Computed values

| formula | space group | theory | result | measured |
|---|---|---|---|---|
| orthorhombic perovskite strontium zirconate | #62 | r²SCAN | density 5.42 g/cm³; energy above competing phases -38 meV/atom; cohesive energy 6.79 eV/atom | density = 5.458 g/cm³ (perovskite, from unit-cell volume) |
| intermetallic LiMg2In2 | #139 | r²SCAN | share of sunlight that a flat surface absorbs 18 %; plasmonic quality −ε1/ε2 at 300 nm 2.77; reflectance at 300 nm 80 %; transmittance of daylight through a film 10 nm thick 18 %; contrast of the reflectance between polarisations at 300 nm 9 points; ratio of the second-greatest to the greatest of the three principal plasma energies 1 | - |
| Li4Ag2PbSi (lithium silver lead silicide) | #166 | r²SCAN+rVV10 | volume 16.4 Å³ per atom | - |
| BaCd2As2 | I4/mmm | r²SCAN | highest vibration at Γ, without the longitudinal shift 169 cm⁻¹; lowest optical vibration 49 cm⁻¹; frequency of Ba in step with its own copies 50 cm⁻¹ | - |
| TlAs (thallium arsenide) | #166 | r²SCAN | energy of formation 0.03 eV per atom | - |
| B1 yttrium monoselenide | - | PBEsol | net moment 0.00 μB per atom | - |
| K2(HTeO3)2·H2O | #4 | r²SCAN, an upper bound | depth of the polar well 32.4 meV per atom; barrier to reversing the polarisation 39.6 meV per atom | - |
| NaZnCo2O4 (sodium zinc cobalt oxide) | #74 | r²SCAN | density 5.97 g/cm³; cohesive energy 4.34 eV/atom | - |
| B2 PdIn | - | isotropic Eliashberg theory in PBEsol | superconducting temperature by isotropic Eliashberg theory 0.8 K | superconducting temperature = 0.7 K (B2) |
| AgSnSeI | P3m1 | HSE06 | theoretical least direct gap 2.25 eV | - |
| Li3Pd2 | R-3m | anisotropic Eliashberg theory in r²SCAN | superconducting temperature by anisotropic Eliashberg theory in r2SCAN 0.0 K | - |
| SrNiGe2 (strontium nickel germanide) | #63 | r²SCAN+rVV10 | highest plasma frequency of any direction 5.44 eV; difference between the highest and the lowest plasma frequency 2.21 eV | - |
| CoNiAs2 (cobalt nickel arsenide) | #58 | r²SCAN | largest atomic moment 0.55 μB; magnetisation 0.11 T; size of the spin polarisation at Fermi level 12 %; lead of parallel spins over the best other order 11 meV per magnetic atom | - |
| Ni2H (nickel hydride) | #160 | r²SCAN | largest atomic moment 0.70 μB; magnetisation 0.00 T; size of the spin polarisation at Fermi level 0.0 %; lead of parallel spins over the best other order -6 meV per magnetic atom | - |
| Tl2PtBr4 (thallium platinum bromide) | #65 | HSE06 | theoretical band gap 2.26 eV | - |
| intermetallic CsAu3 | #191 | r²SCAN | net moment 0.00 μB per atom | - |